DFT results

triclinic K2GeH2 (P-1) by DFT-r2SCAN -> contrast of the reflectance between polarisations at 555 nm 11 points
trigonal Cu15Zn8GeS24 (P3m1), wavelength: 555, thickness: 200 by DFT-r2SCAN -> contrast of the reflectance between polarisations at 555 nm 1 points